First-principles data

Formula & Symmetry & Method & Computed minimum direct energy gap [eV] & Median optical excitation energy [eV] \\
\hline
NaKRbSb & P63mc & HSEsol & 0.830 & 3.297 \\